r2SCAN+rVV10 predicts that a surface Hf atom (bonded to 6 O, and to N of the adsorbate; 1.8 Å below the adsorbate-free surface's top heavy atom) beside the adsorbed product of the step O-H* + O-Sn(NMe2)3* → (O)2Sn(NMe2)2* + HNMe2 (earlier: Sn(NMe2)4 binds at O-H and loses NMe2 as HNMe2) on hydroxylated monoclinic HfO2(-111), with 2.3 terminal OH and 2.3 bridging OH per nm² (coverage 0.76 per nm²) (remark: the product may have lower forms) has a shortest bond length Hf-O of 2.07 Å, a longest bond length Hf-O of 2.26 Å and a bond length Hf-N (to the adsorbate) of 2.43 Å.